Simulation summary

PBE0-D3(BJ)/SMD//B3LYP-D4 with no outer waters predicts that the ligand exchange reaction [Co(H2O)6]²⁺ + C5H5N → [Co(C5H5N)(H2O)5]²⁺ + H2O in water (ligand, in any protonation state: pyridine) (remark: the same calculation in ωB97M-V/SMD missed its lab check; the method's mean absolute error on like measurements is 8.8 log units) has a log K for binding at 25 °C of 2.4. GGA-PBEsol gives the band of the bend of SiH bonded to three Si (2 modes per cell) at the reacting site after the step SiHCl3(g) → SiCl3* + H* (at the two atoms of one dimer (bare Si and bare Si)) on clean Si(001)-(2×1) surface (computational cell 2.4 nm² in area) (remark: not checked against measurements; the product may have lower forms; rough, from few k-points) an IR band intensity per simulation cell (sum over both field directions parallel to the surface) of 470 km/mol.